Formula & Symmetry & System & Functional & Remark & ¹⁷⁷Hf principal hyperfine coupling constant (smallest in magnitude) [MHz] & ¹⁷⁷Hf principal hyperfine coupling constant (middle by magnitude) [MHz] & Hafnium-177 hyperfine interaction tensor eigenvalue farthest from zero [MHz] \\
\hline
HZO (HfZrO4) & No. 7 & V_O-Y_Zr associate, polar orthorhombic phase, Hf and Zr in alternate (001) planes, charge 0, spin 1/2, on the O site with 1 Hf and 2 Zr at a mean 2.11 Å, about C1 symmetry, nucleus: Hf with 7 O at 2.04 to 2.27 Å, 3.52 Å from the atom with the most spin & HSE06 hybrid DFT & the isotropic part lacks core polarization & 17.9 & 18.5 & 20.0 \\